First-principles data

Task: estimate the LAK on r²SCAN geometries result for an O atom (bonded to 1 In, 2 Ga and 1 Zn; 2.80 Å from the defect) at an O vacancy holding two H (charge +2; as one H on metal and a hydroxyl; the missing O was bonded to 1 In, 1 Ga and 2 Zn; nearest metals Ga at 1.9 Å, Zn at 2.1 Å, Zn at 2.5 Å, In at 2.6 Å and Ga at 3.5 Å) in a-InGaZnO4 cooled at a rate of 3 × 10¹² K/s (remark: such values missed their lab check; a learned potential made the glass; includes a lasting rearrangement of the glass).
Answer: ¹⁷O quadrupole coupling C_Q (eQV_zz/h) -3.56 MHz